rev-vdW-DF2 run on I abstraction from adsorbed SiI2OCH(CH2N(CH3)2)(CH3), giving SiIOCH(CH2N(CH3)2)(CH3)* and I*, on Ni/Si-terminated NiSi(010) (axes b < a < c) (remark: the surface itself rearranges) finished: length of the breaking Si-I bond in the transition state = 2.81 Å, magnitude of the TS imaginary frequency with the slab atoms held fixed = 114 cm⁻¹, transition-state net Bader charge of the adsorbate = -0.38 e, E_ZPE(TS) − E_ZPE(IS) = -0.01 eV
rev-vdW-DF2 run on the reaction SiI2CH3* → SiICH3* + I* on Si-terminated Mo5Si3(110) finished: length of the breaking Si-I bond in the transition state = 2.76 Å, magnitude of the TS imaginary frequency with the slab atoms held fixed = 9 cm⁻¹, transition-state net Bader charge of the adsorbate = -0.27 e, E_ZPE(TS) − E_ZPE(IS) = -0.01 eV